DFT results

Calculations on Ag2Pb2BrCl5 in Cm with HSEsol yield a bulk modulus of 18 GPa.
With GGA-PBEsol, we obtain for V5Fe in P4/mmm a volume of 12.3 Å³/atom.
With r²SCAN, we obtain for LaGe₂NbO₈ in #82 a theoretical band gap of 3.02 eV.
Calculations on ZrPd₈ in #139 with LDA (remark: doubtful: it includes the strain energy of another functional's geometry) yield a formation energy of -0.42 eV/atom.
With GGA-PBEsol, we obtain for BeMg₃SeS₃ in #8 a volume of 21.1 Å³/atom.
With HSE, we obtain for Ti₃S₂Se₃Te in #156 a theoretical band gap of 0.00 eV.
With r2SCAN+SOC, we obtain for Y₃Si₂ in #127 a volume of 23.9 Å³/atom.
Calculations on Sc₄PdAg₃ in #123 with WC yield a density of states within about 0.2 eV of the Fermi level of 0.838 states/eV per atom.